Computed values

Er5C2Br9 [P21/c]
functional: r2SCAN+rVV10
avg. Bader charge (Er): 1.87 e
avg. Bader charge (C): -1.51 e
avg. Bader charge (Br): -0.71 e

Fe6NiPt [Cmmm]
functional: r2SCAN
avg. Bader charge (Fe): 0.27 e
avg. Bader charge (Ni): -0.34 e
avg. Bader charge (Pt): -1.29 e